Crystal & System & Theory & Remark & IR int. loss (normalized per cell, height-matched single line) [km/mol] \\
\hline
Si(110) covered with hydrogen except at the reacting site & loss peak (mostly the Si-H stretch of SiH bonded to three Si) in the infrared difference spectrum (after less before, reacting groups only, field normal to the surface, 20 cm-1 line width) of the step PH3(g) → PH2* + H* (at two bonded surface atoms (bare Ge and bare Ge)), lateral cell size 1.3 nm² & r2SCAN+rVV10 & not checked against measurements; the product may have lower forms & 23 \\
(101)-oriented alpha-cristobalite SiO$_{2}$ with 4.9 Q3 Si-OH surface sites per nm² & loss peak (mostly the Si-O stretch of O bonded to Mg and Si; the lower in wavenumber of 2 such) in the infrared difference spectrum (after less before, reacting groups only, field normal to the surface, 20 cm-1 line width) of the step Mg-O-H* + Hf(NMe2)4 → Mg-O-Hf(NMe2)3* + HNMe2 (earlier: MgCp2 binds at O-H and loses Cp as CpH, then H2O replaces the grafted group's Cp with OH, releasing CpH), lateral cell size 1.6 nm² & r2SCAN+rVV10 & not checked against measurements; other bonds also changed, which the equation doesn't show; the product may have lower forms & 110 \\